Compound, Case, Theory, Remark, Result
bixbyite indium(III) oxide, "P_O, spin-polarized, total moment 1 μB at charge state +4 and 0 μB at charge state +3", HSE06 + one-dimensional multiphonon theory, "it has rearranged away from the named sites; one charge is never the lowest (negative U); one vibration describes it poorly; from an extrapolated curve; near or past the s-wave limit, so it only shows fast capture; such values missed their lab check badly, and real capture can be far faster", "direct nonradiative multiphonon electron capture cross section at T = 300 K, initial charge state +4 2e-13 cm²; direct nonradiative multiphonon electron capture cross section at T = 150 K, initial charge state +4 2.8e-13 cm²; direct nonradiative multiphonon electron capture cross section at T = 450 K, initial charge state +4 2.1e-13 cm²; direct multiphonon rate coefficient for electron capture at T = 300 K into the defect with initial charge q = +4 5.1e-06 cm³/s; apparent activation energy for thermally activated electron capture, from σn(T) near 300 K, capture at charge +4 0.00 eV"
surface reaction TaF5(ads) + SiI3(ads) → TaF4(ads) + SiFI3(ads) on Si-terminated TaSi2(10-12), -, optB88-vdW//rev-vdW-DF2, this method puts whole depositions too far uphill, "surface reaction energy ΔE, each adsorbate in its own cell 0.49 eV"